DFT results

Crystal & Symmetry & System & Functional & Remark & Result \\
\hline
B$_4$CoO$_7$ & #63 & ferromagnetic (001) sheets with alternating magnetization & r2SCANh & - & net spin moment 0.00 Bohr magnetons per atom \\
Cd$_2$PtSn & #36 & - & TM & doubtful: it includes the strain energy of another functional's geometry & formation energy per atom -0.28 eV per atom \\